{"formula": "a-SiO2 with a surface OH coverage of 4.1 per nm²", "case": "MoCl5 adsorbed on a full inhibitor layer of bis(dimethylamino)dimethylsilane (bound by SiMe2(NMe2)2 + H* → SiC4H12N* + C2H7N; 2.1 per nm²), in-plane cell area 1.45 nm²", "xc": "transition-state theory on r²SCAN+rVV10", "remark": "not checked against measurements; one patch of a glass that a learned potential made; the slab has a lower form; with estimated vibrations", "E_a(molecular desorption, 400 °C) in the Arrhenius rate law [eV]": 0.96, "log10(A_des / s⁻¹) for molecular desorption at 400 °C": 18.2, "log10(k_des/s⁻¹) for molecular desorption at 250 °C": 8.9, "log10(k_des/s⁻¹) for molecular desorption at 400 °C": 11.0, "log10(k_des/s⁻¹) for molecular desorption at 550 °C": 12.3}
{"formula": "OH-terminated a-MoO3 (4.1 OH/nm²) as a model for molybdenum native oxide", "case": "reaction O-H* + Si(nPr)(OMe)3 → O-Si(nPr)(OMe)2* + MeOH (Si(nPr)(OMe)3 = trimethoxy(propyl)silane), in-plane cell area 1.46 nm²", "xc": "rev-vdW-DF2//r²SCAN+rVV10", "remark": "r2SCAN+rVV10 missed its lab check on barriers; a lower path may exist; one patch of a glass that a learned potential made", "energy barrier with respect to the adsorbed state [eV]": 0.98, "TS energy relative to separated reactants [eV]": 0.00}
{"formula": "freestanding (101)-oriented tetragonal HfO2 (P42/nmc) thin film with a thickness of 5 cation layers", "case": "4 adsorbed H2O per face per 45 Å² surface unit cell, indices based on a 3.6 × 3.6 × 5.2 Å unit cell", "xc": "LDA on r²SCAN+rVV10 geometries", "remark": "not checked against measurements", "polymorph energy of the bulk from which the slab was cut, measured from the monoclinic (P21/c) bulk [meV per cation]": 114.6}
{"formula": "gas-phase reaction Fe(tfac)3 → Fe(tfac)2 + tfac", "case": "tfac: trifluoroacetylacetonato", "xc": "ωB97M(2)//PBE0-D3(BJ)", "remark": "not checked against measurements; a ground state's spin is unsure", "bond dissociation enthalpy (BDE) at 298 K [kJ/mol]": 215.8}
{"formula": "the reaction Rh(CH2CHCH2)3* + O* → Rh(CH2CHCH2)2* + CH2CHCH2O* on Rh(111) precovered with 5.1 O per nm²", "case": "1.57 nm² cell", "xc": "RPBE//rev-vdW-DF2", "remark": "the barrier may be too high, as the path starts above the reactants' lowest state; the barrier may be too low, as DFT didn't follow the whole path; DFT didn't follow the whole path", "activation barrier from reactants adsorbed at infinite separation [eV]": 1.94}
{"formula": "ZB AsGa", "case": "Ga vacancy, charge -2, spin 1/2, about C3v symmetry, nucleus: Ga with 4 As at 2.45 to 2.46 Å, 6.21 Å from the atom with the most spin, mean of 3 alike", "xc": "PBEsol on HSE06 geometries", "remark": "sensitive to the k-mesh; the isotropic part lacks core polarization", "⁶⁹Ga isotropic hyperfine coupling [MHz]": 6.37, "b(⁶⁹Ga) (axial hf term, A∥ = a + 2b) [MHz]": 2.31}
{"formula": "α-Al2O3", "sg": "R-3c", "case": "Au at an interstitial site, spin state with total moment 0 μB for defect charge +1 and 1 μB for defect charge 0, metastable form of the defect at charge +1", "xc": "DFT-HSE06", "remark": "one charge is never the lowest (negative U); such values missed their lab check", "luminescence band width at 0 K for capture of an electron by the defect with charge +1 [eV]": 0.62, "emission linewidth at 0 K for hole capture by the 0 charge state [eV]": 0.61}
{"formula": "amorphous Si3N4 bearing 4.3 NH2 and 4.3 NH nm⁻² compared with amorphous SiO2 bearing 4.1 OH nm⁻²", "case": "initial uptake of trichloro(cyclopentadienyl)hafnium with no inhibitor, P_prec = 10 Pa", "xc": "transition-state theory on HSE06-D3(BJ)//r²SCAN+rVV10 (no better than guessing on published processes)", "remark": "r2SCAN+rVV10 missed its lab check on sticking probabilities; first steps on ideal surfaces, not a film's selectivity; one patch of a glass that a learned potential made; the slab has a lower form; this approach missed its lab check on selectivity; uptake on SiO2 may be too low", "log10 of the relative uptake rate, Si3N4 vs. SiO2, at 150 °C": 0.4, "log10 of the relative uptake rate, Si3N4 vs. SiO2, at 250 °C": 1.2, "log10 of the relative uptake rate, Si3N4 vs. SiO2, at 350 °C": 1.4}
{"formula": "bare Ru(0001) slab", "case": "O atom (in C4CrO4; bonded to C, and to Ru of the surface; O-C 1.22 Å, O-surface Ru 2.19 Å) of reacted Cr(CO)6 (split into C4CrO4 (on Ru) and 2 × CO (on Ru)), 0.99 nm⁻² coverage", "xc": "RPBE ΔSCF on r²SCAN+rVV10 geometries", "remark": "not checked against measurements; other products may be lower", "ΔE_B(O 1s) relative to C-bonded O in Cr(CO)6 gas with the surface's pre-adsorption work function added [eV]": -3.91}
{"formula": "gas-phase oxidative addition Rh(MeCp) + H2O → RhH(MeCp)(OH)", "xc": "transition-state theory with Eckart tunneling on ωB97M-V//ωB97X-D3(BJ)", "remark": "this method missed its lab check on rates; needs a change of spin, so may be far slower; may be far slower at low pressure", "log10(k_∞/k_coll) at 100 °C on the singlet surface": -9.3, "log10(k_∞/k_coll) at 200 °C on the singlet surface": -8.4, "log10(k_∞/k_coll) at 300 °C on the singlet surface": -7.8, "log10(k_∞/k_coll) at 400 °C on the singlet surface": -7.3}
{"formula": "β-Ga2O3", "sg": "C2/m", "case": "Ga-site Ag, ground-state configuration in each charge state", "xc": "DD-r²SCAN", "remark": "the supercell may bias an open shell's anisotropy; not checked against measurements", "lowest principal value of the elastic dipole tensor for q = +1, E_F = E_VBM (positive = expansive) [eV]": 2.9, "intermediate principal value of the force dipole tensor (elastic dipole, positive for dilation of the crystal) in the +1 charge state, E_F at the valence band top [eV]": 5.1, "largest principal elastic dipole component, q = +1, Fermi level referenced to and set at the VBM (positive sign for lattice dilation) [eV]": 10.2}
{"formula": "diamond cubic Si", "case": "Ag substitutional, spin magnetic moments of 1 and 2 μB in charge states 0 and -1, respectively", "xc": "HISS", "remark": "the spin is unsure", "mass-weighted displacement ΔQ between charge states 0 and -1 [amu^½ Å]": 1.68, "maximum atomic displacement between charge states 0 and -1 [Å]": 0.12}
{"formula": "gaseous InMe3(py)", "case": "name: trimethyl(pyridine)indium", "xc": "B2GP-PLYP-D3(BJ)//ωB97X-D3(BJ)", "remark": "not checked against measurements", "vertical ionization potential [eV]": 8.07, "adiabatic ionization energy (AIE) [eV]": 7.05, "electron affinity at the fixed neutral geometry [eV]": -0.02, "adiabatic electron affinity (AEA) [eV]": 0.45, "E(neutral) − E(anion) at the anion's equilibrium geometry [eV]": 0.68}
{"formula": "bare Mo(110)", "case": "(dimethylamino)trimethylsilane adsorbed, 1.12 nm² cell", "xc": "rev-vdW-DF2//r²SCAN+rVV10", "remark": "this method missed its lab check on desorption", "molecular adsorption energy (negative if bound) [eV]": -1.10}
{"formula": "amorphous mixed oxide of indium, gallium and zinc in the atomic proportions 1:1:2", "case": "Zn atom (bonded to 4 O; 3.86 Å from the defect) at an O vacancy holding one H (charge +1; as H on metal; the missing O was bonded to 1 In and 2 Zn; nearest metals Zn at 1.8 Å, Zn at 1.9 Å, In at 2.8 Å, Zn at 2.8 Å and Zn at 3.3 Å)", "xc": "DFT-r2SCAN", "remark": "such values missed their lab check; a learned potential made the glass", "zinc-67 quadrupolar coupling C_Q [MHz]": -20.9, "η (EFG)": 0.57}
{"formula": "a-InGaZnO4 model prepared by cooling at 3 K/ps", "case": "O atom (bonded to 3 In and 1 Ga at 1.84 to 2.55 Å), quenched structure 7, no defects", "xc": "HSE06 on r²SCAN geometries", "remark": "such values missed their lab check; a learned potential made the glass", "electric quadrupole coupling constant C_Q of the O-17 nucleus [MHz]": 3.77}